Relaxed structures from a DFT study of Ga on In's site at the In core of the 90° Shockley partial in InP (F-43m)

They can include metastable forms and reference structures, such as a clean host or a free molecule. Learned potentials proposed many of the starting structures, and made any amorphous part.

The defect in the dipole's cell (GaIn287P288, charge +2), relaxed in r2SCAN:
576
Lattice="20.4103 -20.5032 0.021 22.9027 20.5032 -0.0398 0 0 16.707" pbc="T T T"
In 23.619 -16.657 0.015
In 18.699 -13.243 0.01
P 11.414 -10.674 0.025
In 8.97 -6.354 0.019
In 30.703 -6.427 0.019
P 30.783 -3.863 0.005
P 37.697 -3.93 -0.002
P 8.892 -3.781 0.021
In 3.973 -2.981 0.012
In 1.131 0.427 0.007
In 8.32 0.435 0.032
P 36.879 2.934 -0.006
P 17.412 6.435 -0.007
P 24.595 6.423 -0.01
P 31.88 6.357 0.039
In 34.305 7.243 -0.005
In 19.82 7.275 -0.013
In 27.019 7.27 -0.002
P 12.649 9.791 -0.018
P 19.832 9.824 -0.001
P 27.057 9.833 -0.006
In 15.042 10.63 0.026
In 22.232 10.69 -0.012
In 29.477 10.692 0.009
P 22.184 13.248 -0.016
P 29.457 13.262 -0.011
In 17.394 14.026 -0.007
In 24.59 14.103 -0.02
P 24.465 16.661 -0.035
In 19.643 17.493 -0.031
P 3.57 -0.44 0.075
In 31.865 3.778 0.112
P 15.007 13.175 0.084
In 33.188 -3.086 0.287
P 33.937 -0.616 0.902
P 36.01 -0.63 1.743
P 12.718 -3.741 1.942
In 11.515 0.645 1.865
In 12.659 -6.334 2.035
In 15.228 -3.002 2.043
P 30.05 -0.498 2.002
In 25.383 0.446 1.986
In 40.86 0.447 2.041
P 11.362 3.137 2.036
In 6.75 3.908 2.046
In 9.054 7.288 2.022
P 22.859 20.056 2.048
P 17.628 -17.508 2.091
In 20.038 -16.65 2.097
P 19.912 -14.097 2.095
P 27.079 -14.056 2.069
In 15.028 -13.273 2.101
In 22.316 -13.242 2.094
P 15.034 -10.691 2.097
P 22.285 -10.686 2.087
P 29.448 -10.677 2.07
In 31.857 -9.894 2.083
In 10.209 -9.779 2.118
In 17.462 -9.835 2.097
In 24.682 -9.821 2.087
P 31.846 -7.359 2.087
P 17.517 -7.264 2.099
P 24.721 -7.267 2.082
P 10.222 -7.188 2.109
In 19.946 -6.416 2.088
In 27.119 -6.42 2.08
P 20.098 -3.851 2.089
P 27.227 -3.862 2.07
P 5.238 -3.811 2.111
In 36.518 -3.142 2.101
In 22.526 -2.975 2.073
In 29.624 -3.038 2.089
In 7.656 -2.914 2.142
P 15.754 -0.457 2.097
P 22.935 -0.433 2.053
In 4.832 0.435 2.129
In 18.222 0.432 2.081
P 4.4 2.974 2.077
P 18.467 2.981 2.067
P 25.699 2.992 2.056
In 35.545 3.716 2.081
In 28.159 3.824 2.069
In 13.771 3.933 2.11
In 20.884 3.855 2.067
P 35.506 6.314 2.071
P 20.99 6.408 2.078
P 28.237 6.39 2.08
P 13.823 6.459 2.074
In 30.672 7.233 2.132
In 16.233 7.262 2.092
In 23.398 7.281 2.078
P 16.239 9.803 2.11
P 23.433 9.839 2.079
P 30.7 9.816 2.097
In 18.633 10.661 2.09
In 25.846 10.699 2.08
P 18.586 13.211 2.091
P 25.817 13.262 2.072
In 20.973 14.085 2.075
In 28.233 14.128 2.079
P 20.844 16.64 2.058
In 23.231 17.509 2.052
In 34.227 -6.538 2.219
P 7.322 -0.361 2.24
P 33.032 2.883 2.25
P 34.169 -4.001 2.407
In 32.354 0.415 2.648
P 12.314 -0.48 3.976
In 28.827 0.428 4.034
In 37.094 0.426 3.993
In 11.595 -2.975 4.116
P 26.44 -0.441 4.122
P 39.578 -0.437 4.06
In 1.157 0.432 4.15
P 36.852 2.969 4.15
In 39.292 3.836 4.133
In 24.491 3.855 4.144
P 10.245 6.521 4.128
P 24.447 16.651 4.144
In 19.645 17.526 4.134
P 21.232 -17.523 4.183
In 23.627 -16.661 4.188
P 16.275 -14.106 4.184
P 23.506 -14.108 4.181
In 18.696 -13.252 4.182
In 25.895 -13.246 4.177
P 11.417 -10.685 4.198
P 18.676 -10.691 4.179
P 25.853 -10.697 4.173
In 28.247 -9.867 4.163
In 13.831 -9.78 4.177
In 21.09 -9.837 4.176
P 21.14 -7.277 4.171
P 28.25 -7.328 4.168
P 13.855 -7.189 4.158
In 30.662 -6.59 4.182
In 16.305 -6.375 4.177
In 23.546 -6.408 4.168
In 9.017 -6.267 4.204
P 30.643 -4.068 4.161
P 23.686 -3.851 4.16
P 37.709 -3.902 4.202
P 16.415 -3.798 4.176
P 9.04 -3.655 4.213
In 3.947 -2.989 4.19
In 18.891 -2.984 4.165
In 26.092 -2.987 4.156
P 3.574 -0.443 4.17
P 19.296 -0.439 4.202
In 21.754 0.437 4.151
In 14.682 0.465 4.228
P 29.352 2.946 4.179
P 14.925 3 4.153
P 22.062 2.985 4.151
P 7.856 3.107 4.164
In 17.328 3.855 4.169
In 10.213 3.999 4.184
P 31.875 6.348 4.243
P 17.404 6.402 4.177
P 24.604 6.416 4.158
In 34.307 7.229 4.165
In 12.649 7.301 4.169
In 19.805 7.26 4.169
In 27.027 7.276 4.163
P 12.643 9.834 4.168
P 19.828 9.811 4.173
P 27.073 9.845 4.164
In 15.052 10.621 4.208
In 22.225 10.682 4.168
In 29.495 10.721 4.177
P 22.179 13.237 4.162
P 29.5 13.304 4.164
In 17.398 14.047 4.185
In 24.581 14.095 4.158
In 31.849 3.769 4.332
P 15.029 13.157 4.261
In 8.35 0.598 4.422
In 32.929 -3.124 4.486
P 32.254 -0.635 5.126
In 10.817 0.604 5.741
P 30.173 -0.632 5.944
P 36.13 -0.501 6.138
P 20.098 -3.851 6.243
In 29.585 -3.126 6.235
In 22.525 -2.979 6.246
P 22.922 -0.436 6.236
In 40.837 0.432 6.151
In 25.34 0.46 6.231
P 25.676 3.003 6.243
P 11.428 3.052 6.189
In 20.89 3.845 6.244
In 28.121 3.853 6.239
P 13.833 6.436 6.24
In 9.049 7.305 6.234
In 23.402 7.269 6.248
P 25.801 13.24 6.245
In 20.978 14.098 6.248
In 28.214 14.098 6.248
P 20.842 16.656 6.226
In 23.231 17.524 6.23
P 22.876 20.076 6.2
P 17.605 -17.52 6.265
In 20.022 -16.665 6.271
P 19.904 -14.108 6.272
P 27.076 -14.06 6.281
In 22.31 -13.255 6.272
In 15.07 -13.225 6.273
P 15.049 -10.655 6.264
P 22.278 -10.696 6.266
P 29.446 -10.66 6.261
In 31.853 -9.868 6.283
In 10.212 -9.781 6.286
In 17.476 -9.819 6.263
In 24.676 -9.832 6.26
P 17.525 -7.254 6.25
P 24.709 -7.279 6.259
P 31.847 -7.332 6.294
P 10.226 -7.191 6.287
In 27.11 -6.45 6.26
In 19.952 -6.41 6.255
In 12.664 -6.323 6.275
P 5.2 -3.851 6.272
P 27.191 -3.897 6.255
P 12.732 -3.73 6.29
In 36.512 -3.048 6.275
In 7.604 -2.934 6.288
In 15.233 -2.928 6.294
P 6.997 -0.44 6.343
In 4.625 0.425 6.311
In 18.096 0.435 6.302
P 4.371 2.98 6.268
P 18.479 2.975 6.252
In 35.64 3.841 6.28
In 6.732 3.897 6.28
In 13.808 3.894 6.256
P 20.995 6.402 6.253
P 28.225 6.412 6.26
P 35.555 6.402 6.256
In 16.232 7.261 6.272
In 30.658 7.26 6.307
P 16.243 9.804 6.294
P 23.431 9.827 6.253
P 30.696 9.834 6.272
In 18.638 10.656 6.263
In 25.843 10.68 6.253
P 18.598 13.205 6.264
In 34.239 -6.525 6.364
P 15.628 -0.383 6.412
P 33.219 2.938 6.431
P 34.194 -3.983 6.483
In 33.848 0.463 6.821
P 10.562 -0.439 8.084
P 26.635 -0.431 8.242
In 29.127 0.437 8.183
In 37.371 0.402 8.171
In 28.271 -9.809 8.349
P 21.138 -7.267 8.346
P 13.886 -7.223 8.345
In 16.33 -6.406 8.345
In 23.547 -6.401 8.346
P 16.478 -3.847 8.334
P 23.693 -3.839 8.336
In 18.925 -2.993 8.339
In 26.101 -2.959 8.334
In 11.263 -2.912 8.281
P 19.349 -0.457 8.325
P 39.761 -0.452 8.285
In 21.758 0.443 8.315
P 36.881 2.934 8.348
P 7.926 2.98 8.332
P 22.068 2.989 8.334
P 29.385 2.977 8.306
P 14.999 3.099 8.336
In 39.295 3.849 8.328
In 10.272 3.916 8.282
In 17.375 3.908 8.344
In 24.488 3.868 8.334
P 24.595 6.421 8.343
P 10.249 6.456 8.302
In 34.305 7.245 8.349
In 12.647 7.271 8.326
In 19.835 7.289 8.344
P 12.648 9.805 8.336
P 27.051 9.826 8.348
In 22.239 10.697 8.342
P 29.44 13.243 8.344
P 22.186 13.253 8.338
In 17.396 14.031 8.347
In 24.59 14.105 8.335
P 24.46 16.662 8.32
In 19.646 17.496 8.323
P 21.218 -17.525 8.365
In 23.609 -16.658 8.374
P 16.28 -14.094 8.364
P 23.509 -14.1 8.363
In 18.7 -13.244 8.362
In 25.888 -13.201 8.358
P 11.415 -10.672 8.38
P 18.675 -10.681 8.354
P 25.872 -10.653 8.352
In 13.837 -9.801 8.361
In 21.089 -9.829 8.353
P 28.303 -7.258 8.352
In 8.947 -6.375 8.378
In 30.704 -6.427 8.372
P 30.784 -3.862 8.359
P 37.699 -3.926 8.352
P 8.851 -3.817 8.384
In 3.966 -2.98 8.37
P 3.562 -0.439 8.448
In 1.128 0.426 8.37
In 8.171 0.407 8.428
P 17.441 6.446 8.353
P 31.88 6.358 8.392
In 27.018 7.266 8.351
P 19.843 9.836 8.353
In 15.043 10.638 8.382
In 29.471 10.679 8.364
P 15.009 13.183 8.438
In 31.865 3.779 8.464
In 33.189 -3.085 8.64
In 14.515 0.593 8.56
P 33.938 -0.615 9.255
In 12.032 0.62 9.869
P 36.011 -0.628 10.096
P 12.742 -3.687 10.313
In 25.397 0.448 10.33
P 17.628 -17.509 10.447
P 19.912 -14.096 10.449
P 27.082 -14.067 10.429
In 22.315 -13.242 10.449
P 15.035 -10.691 10.449
P 22.284 -10.685 10.441
P 29.447 -10.675 10.43
In 31.854 -9.889 10.438
In 17.463 -9.837 10.445
In 24.681 -9.818 10.441
P 31.845 -7.355 10.443
P 17.521 -7.269 10.44
P 24.719 -7.263 10.435
In 19.947 -6.417 10.436
In 27.118 -6.416 10.434
In 12.665 -6.283 10.401
P 20.103 -3.854 10.431
P 27.224 -3.858 10.423
In 22.528 -2.973 10.422
In 29.623 -3.037 10.442
In 15.275 -2.944 10.401
P 30.046 -0.496 10.353
P 22.957 -0.432 10.384
In 18.27 0.428 10.439
In 40.863 0.447 10.4
P 4.392 2.971 10.434
P 18.507 2.98 10.425
P 25.705 2.995 10.41
P 11.42 3.069 10.364
In 35.545 3.716 10.434
In 28.163 3.826 10.422
In 6.748 3.89 10.394
In 20.903 3.859 10.426
In 13.78 3.969 10.381
P 35.506 6.314 10.424
P 21.004 6.413 10.433
P 28.24 6.393 10.433
P 13.842 6.493 10.428
In 9.056 7.29 10.384
In 16.248 7.279 10.436
In 23.407 7.285 10.433
P 23.437 9.842 10.433
In 18.64 10.671 10.442
In 25.849 10.7 10.435
P 18.59 13.22 10.446
P 25.816 13.261 10.427
In 20.977 14.09 10.43
In 28.231 14.126 10.434
P 20.845 16.645 10.413
In 23.232 17.512 10.409
P 22.864 20.059 10.417
In 20.037 -16.65 10.456
In 15.028 -13.273 10.454
In 10.215 -9.769 10.472
P 10.234 -7.179 10.46
P 5.231 -3.814 10.467
In 36.518 -3.141 10.455
In 7.648 -2.911 10.509
P 15.896 -0.455 10.45
In 4.818 0.431 10.518
In 30.675 7.237 10.486
P 16.248 9.818 10.464
P 30.705 9.82 10.451
In 34.227 -6.535 10.573
P 33.031 2.884 10.603
P 7.291 -0.366 10.677
P 34.169 -3.999 10.762
In 32.351 0.415 11
P 12.231 -0.325 12.332
In 37.092 0.426 12.347
P 39.575 -0.437 12.415
In 28.828 0.43 12.388
P 14.928 2.981 12.445
In 10.247 3.959 12.448
P 21.235 -17.522 12.542
In 23.63 -16.66 12.544
P 16.275 -14.107 12.536
P 23.506 -14.107 12.537
In 18.695 -13.252 12.535
In 25.894 -13.246 12.527
P 18.676 -10.691 12.531
P 25.852 -10.696 12.527
In 28.245 -9.864 12.519
In 13.831 -9.778 12.527
In 21.089 -9.835 12.529
P 21.139 -7.275 12.523
P 28.247 -7.325 12.523
P 13.861 -7.188 12.506
In 30.66 -6.589 12.537
In 16.316 -6.394 12.524
In 23.544 -6.404 12.521
In 9.033 -6.25 12.55
P 30.641 -4.067 12.516
P 16.443 -3.828 12.517
P 23.685 -3.846 12.513
In 3.949 -2.991 12.545
In 18.911 -2.993 12.517
In 26.091 -2.982 12.51
In 11.618 -2.836 12.465
P 19.409 -0.462 12.525
P 26.439 -0.435 12.477
In 1.163 0.433 12.523
In 14.671 0.428 12.48
In 21.831 0.44 12.504
P 29.353 2.949 12.534
P 22.083 2.992 12.512
P 36.851 2.969 12.504
P 7.88 3.089 12.507
In 17.319 3.847 12.493
In 39.291 3.836 12.488
In 24.506 3.862 12.503
P 17.408 6.397 12.522
P 24.613 6.423 12.515
P 10.254 6.49 12.475
In 34.308 7.23 12.519
In 12.646 7.307 12.509
In 19.807 7.259 12.517
In 27.035 7.283 12.518
P 12.641 9.838 12.524
P 19.829 9.811 12.526
P 27.079 9.851 12.518
In 22.226 10.682 12.522
In 29.502 10.729 12.53
P 22.18 13.238 12.517
P 29.512 13.313 12.515
In 17.398 14.047 12.54
In 24.582 14.096 12.513
P 24.449 16.651 12.501
In 19.644 17.526 12.489
P 11.418 -10.683 12.552
P 37.709 -3.902 12.557
P 9.071 -3.64 12.559
P 3.581 -0.444 12.565
P 31.876 6.35 12.598
In 15.051 10.623 12.559
P 15.029 13.158 12.615
In 31.849 3.771 12.686
In 32.927 -3.123 12.84
In 8.437 0.601 12.825
P 32.251 -0.634 13.479
Ga 10.86 0.7 13.97
P 30.171 -0.631 14.299
P 36.126 -0.503 14.491
In 40.83 0.432 14.506
P 11.393 2.967 14.493
In 13.754 3.864 14.489
P 17.605 -17.519 14.619
In 20.023 -16.663 14.626
P 19.901 -14.106 14.627
P 27.081 -14.06 14.63
In 22.307 -13.252 14.625
In 15.07 -13.228 14.625
P 15.051 -10.659 14.612
P 22.276 -10.694 14.62
P 29.448 -10.669 14.611
In 31.852 -9.87 14.639
In 10.215 -9.776 14.639
In 17.478 -9.825 14.618
In 24.672 -9.829 14.612
P 17.53 -7.262 14.607
P 24.706 -7.275 14.612
P 31.846 -7.334 14.65
P 10.232 -7.185 14.636
In 19.955 -6.415 14.612
In 27.107 -6.447 14.614
In 12.668 -6.318 14.616
P 20.107 -3.855 14.602
P 27.189 -3.894 14.609
P 5.214 -3.846 14.624
P 12.74 -3.724 14.615
In 29.583 -3.125 14.589
In 7.627 -2.951 14.623
In 15.25 -3.007 14.633
In 22.533 -2.978 14.604
In 36.51 -3.05 14.629
P 15.772 -0.465 14.595
P 22.944 -0.437 14.613
In 18.239 0.431 14.585
In 25.357 0.462 14.598
P 4.393 2.984 14.62
P 18.472 2.981 14.595
P 25.683 3.006 14.603
In 35.638 3.841 14.634
In 6.754 3.9 14.611
In 20.892 3.85 14.595
In 28.127 3.857 14.596
P 13.819 6.407 14.581
P 20.994 6.405 14.605
P 28.229 6.416 14.615
P 35.555 6.401 14.609
In 16.218 7.247 14.603
In 9.056 7.296 14.568
In 23.404 7.272 14.602
P 16.236 9.791 14.644
P 23.433 9.83 14.607
P 30.699 9.839 14.626
In 18.632 10.648 14.613
In 25.846 10.684 14.606
P 18.594 13.197 14.617
P 25.809 13.244 14.599
In 20.974 14.093 14.602
In 28.223 14.102 14.598
P 20.84 16.652 14.581
In 23.229 17.521 14.585
P 22.866 20.072 14.557
In 34.238 -6.526 14.718
P 7.078 -0.448 14.724
In 4.685 0.434 14.679
In 30.661 7.264 14.662
P 34.192 -3.984 14.837
P 33.218 2.938 14.785
In 33.846 0.463 15.174
P 10.867 -0.314 16.327
In 29.129 0.436 16.542
In 37.366 0.402 16.523
In 11.308 -2.877 16.609
P 39.754 -0.455 16.637
P 26.638 -0.432 16.611
In 10.263 3.913 16.572
P 10.252 6.446 16.644
P 21.227 -17.523 16.715
P 16.279 -14.094 16.718
P 23.51 -14.099 16.713
In 25.887 -13.197 16.702
P 18.674 -10.68 16.713
P 25.871 -10.651 16.702
In 13.84 -9.812 16.708
In 21.088 -9.829 16.709
In 28.272 -9.812 16.697
P 21.138 -7.267 16.705
P 28.303 -7.26 16.703
P 13.89 -7.236 16.684
In 16.334 -6.422 16.703
In 23.547 -6.402 16.703
P 16.483 -3.856 16.699
P 23.694 -3.84 16.696
In 18.934 -3.002 16.696
In 26.102 -2.96 16.691
P 19.34 -0.458 16.694
In 21.762 0.441 16.683
In 15.089 0.674 16.687
P 7.928 2.986 16.685
P 22.06 2.988 16.688
P 29.387 2.977 16.662
P 14.9 3.144 16.665
In 39.294 3.85 16.681
In 17.358 3.902 16.683
In 24.485 3.869 16.689
In 12.649 7.256 16.669
